Simulation summary

We ran HSE06 on a carbon-for-oxygen substitution neighboring a silicon-for-zirconium substitution in m-zirconium(IV) oxide (charge +1, spin 1/2, on the O site with 4 Zr at a mean 2.21 Å, about C1 symmetry, nucleus: Zr with 7 O at 2.02 to 2.31 Å, 3.21 Å from the atom with the most spin) (remark: this charge is never the stable one; the isotropic part is numerically unsure by about 3 MHz; the isotropic part lacks core polarization) and found that its ⁹¹Zr principal hyperfine coupling constant of smallest magnitude is -8.03 MHz, its zirconium-91 principal hyperfine coupling (intermediate in magnitude) is -8.46 MHz and its zirconium-91 principal hyperfine coupling (largest in magnitude) is -12.1 MHz.